NbVMo6 [P4/mmm], point defect Zr_Nb, 1 in 4 by DFT-r2SCAN => density of states within about 0.4 eV of the Fermi energy 0.545 states/eV per atom
Co7Cu3 [P3m1], point defect Li_Cu (site 1 of 3), 16.7% Li by DFT-HSE06 (remark: doubtful: the cell isn't fully relaxed) => density of states within about 0.4 eV of the Fermi energy 0.346 states/eV per atom, near-EF spin polarization -33.25 %, total magnetization of the cell 27.41 μ_B, maximum atom-resolved spin moment 2.184 μ_B
Pd9Cu2Bi [P4/mmm], point defect Va_Pd (q = 0) (site 2 of 4), 24-atom cell, from the pure elements by rev-vdW-DF2 (remark: doubtful: it includes the strain energy of another functional's geometry) => ΔEf 1.23 eV
SrTeF6(100) slab [C2/m], 8.9 Å film by r2SCAN+D3(BJ)+SOC => IP 7.79 eV